Calculated properties

AlInO₃ (Cc) | DFT-PBE | elastic-constant Debye temperature TD 415.8 K
Ga₅As₄Sb (Cm) | DFT-PBEsol | elastic-constant Debye temperature TD 313.0 K
Si₅C₃SnGe (Cm) | PET-OMat-S (machine-learned potential) | elastic-constant Debye temperature TD 523.1 K
Hf₄C₃N (Pm-3m) | CHGNet 0.3.0 (machine-learned potential) | elastic-constant Debye temperature TD 381.2 K
CaMg3H8 (Immm) | DFT-PBEsol | elastic-constant Debye temperature TD 555.3 K
SnSi₃C₂Ge₂ (Pm) | PET-MAD-S 1.6 (machine-learned potential) | elastic-constant Debye temperature TD 478.4 K
NbTaLi₂O₆ (R3) | DFT-PBEsol | elastic-constant Debye temperature TD 543.5 K
Nb2Cd3SbP3 (R3m) | PET-OMAD-S (machine-learned potential) | elastic-constant Debye temperature TD 231.9 K